Calculated properties

a calculation of effective masses (r2SCAN on HSE06's structure, without spin-orbit coupling) gives MgS [F-43m] an electron density-of-states effective mass of 0.28 m_e, a DOS effective mass md* for holes of 6.20 m_e, an average effective mass of holes of 1.58 m_e, a smallest splitting between the lowest and next conduction bands near the conduction band minimum of 4.28 eV, an electron effective mass in the lightest direction of 0.28 m_e and a heaviest principal electron mass of 0.28 m_e.
r2SCAN meta-GGA gives Cd2SnGeP4 [No. 82] an electron density-of-states effective mass of 0.09 m_e, a DOS effective mass md* for holes of 0.50 m_e, a smallest splitting between the lowest and next conduction bands near the conduction band minimum of 0.68 eV, an electron effective mass in the lightest direction of 0.09 m_e, a heaviest principal electron mass of 0.10 m_e and a splitting between the spin-up and spin-down conduction band minima of 0.00 eV.
a calculation of effective masses (r2SCAN on HSE06's structure, without spin-orbit coupling) predicts that TlBr2 [No. 52] has an electron density-of-states effective mass of 1.04 m_e, a DOS effective mass md* for holes of 9.33 m_e, an average effective mass of holes of 8.19 m_e, a smallest splitting between the lowest and next conduction bands near the conduction band minimum of 0.05 eV, an electron effective mass in the lightest direction of 0.75 m_e and a heaviest principal electron mass of 1.49 m_e.
a calculation of effective masses (r2SCAN on HSE06's structure, without spin-orbit coupling) predicts that Cs2GeF6 [Fm-3m] has an electron density-of-states effective mass of 0.59 m_e, a smallest splitting between the lowest and next conduction bands near the conduction band minimum of 2.15 eV, an electron effective mass in the lightest direction of 0.59 m_e, a heaviest principal electron mass of 0.59 m_e, a splitting between the spin-up and spin-down conduction band minima of 0.00 eV and a splitting between the lowest and next conduction bands at the conduction band minimum of 2.21 eV.
r2SCAN, without spin-orbit coupling, at 300 K predicts that indium monosulfide (InS) [No. 58] has an electron density-of-states effective mass of 0.69 m_e and a DOS effective mass md* for holes of 1.06 m_e.
In experiments on SiC (phase not stated), the hole mass is 1 m_e (mean value). In experiments on SiC (α, P63mc), the electron mass is 0.6 m_e (averaged effective mass). a calculation of effective masses (r2SCAN on HSE06's structure, without spin-orbit coupling) predicts that 2H-silicon carbide has an electron density-of-states effective mass of 0.58 m_e, a DOS effective mass md* for holes of 2.01 m_e, an average effective mass of holes of 1.22 m_e, an electron effective mass in the lightest direction of 0.26 m_e, a heaviest principal electron mass of 0.43 m_e and a splitting between the spin-up and spin-down conduction band minima of 0.00 eV.
r2SCAN meta-GGA gives silver gallium telluride (AgGaTe2) [No. 122] an electron density-of-states effective mass of 0.08 m_e, a DOS effective mass md* for holes of 0.46 m_e, a smallest splitting between the lowest and next conduction bands near the conduction band minimum of 1.38 eV, an electron effective mass in the lightest direction of 0.08 m_e, a heaviest principal electron mass of 0.10 m_e and a splitting between the spin-up and spin-down conduction band minima of 0.00 eV.
a calculation of effective masses (r2SCAN on HSE06's structure, without spin-orbit coupling) gives RuP3 [No. 2] an electron density-of-states effective mass of 1.35 m_e, a DOS effective mass md* for holes of 2.16 m_e, an average effective mass of holes of 1.62 m_e, a smallest splitting between the lowest and next conduction bands near the conduction band minimum of 0.37 eV, an electron effective mass in the lightest direction of 0.50 m_e and a heaviest principal electron mass of 2.01 m_e.